DFT results

Formula & Space group & System & Functional & Remark & Result & lab value \\
\hline
NiAs-type CrTe & - & - & DFT-LDA & - & net magnetic moment μ 1.6 μ_B/atom & saturation moment per atom 1.25 μB \\
IrTi$_{3}$Si$_{4}$ & Pm & - & GGA-PBE & doubtful: the average over energy may be far from the value at the Fermi level itself, and can even change the other way & average DOS within approximately ±0.4 eV of the Fermi level 0.558 states/eV per atom & - \\
Se$_{3}$S & P3$_{1}$ & $\mathrm{I_{S}}$ defect, substitution level 1/9 & PBE+D4 & - & theoretical HOMO-LUMO energy gap ΔE$_{HL}$ 0.180 eV & - \\
InKS$_{2}$ & R$\bar{3}$m & $\mathrm{V_{K}}^{0}$ defect, 28-atom host supercell & r²SCAN & - & total spin moment m$_{s}$ of the cell 1 Bohr magnetons; largest atomic spin magnetic moment 0.060 Bohr magnetons & - \\
WN & P6$_{3}$mc & (10$\bar{1}$0) surface plane, 10.0 Å slab & GGA-PBE & doubtful: it includes the strain energy of another functional's geometry & specific surface energy 0.7 J m⁻² & - \\
ordered LiFeP$_{0.25}$As$_{0.75}$ & Amm2 & - & SevenNet-l3i5 (machine-learned potential) & - & bulk modulus B 65 GPa & - \\
rutile-type SiO$_{2}$ & - & (001) surface plane, 5.4 Å slab & GGA-PBE & doubtful: it includes the strain energy of another functional's geometry & specific surface energy 0.6 J m⁻² & SiO2 (amorphous, fused silica): mean surface energy 0.3 J/m² (approximate, solid-vapour) \\
WMoS2Se2 & Cm & - & PBE+D3(BJ) & - & lattice parameter a 12.59 angstrom; cell parameter along the b axis 3.215 angstrom; c lattice constant 5.571 angstrom; theoretical density 7.484 g/cc; average nearest-neighbor distance ⟨d$_{NN}$⟩ 2.444 angstrom; conventional unit cell angle β 99.13 degrees & - \\
B1 ZrN & - & (110) surface plane, 4.9 Å slab & GGA-PBE & - & average nearest-neighbor distance ⟨d$_{NN}$⟩ 2.227 angstrom; slab thickness d between the centres of the outermost atoms 3.100 angstrom; shortest interatomic distance 2.209 angstrom & - \\
layered hexagonal AlN & P63/mmc & (10-10) surface, 11.4 Å film & PBEsol+D3(BJ) & - & electron affinity (EA) 2.8 eV & AlN (wurtzite, P63mc): electron affinity 1.9 eV (298 K) \\
ordered ZnTe$_{0.25}$Se$_{0.75}$ & P$\bar{4}$3m & - & GGA-PBEsol & - & volume 24 A^3/atom & - \\
Cu3Au-type Ni$_{3}$Mn & - & - & GGA-PBE & - & lattice parameter a 3.567 angstrom; theoretical density 8.450 g/cc; average nearest-neighbor distance ⟨d$_{NN}$⟩ 2.522 angstrom; shortest interatomic distance 2.522 angstrom & a = 3.59 Å (L1_2) \\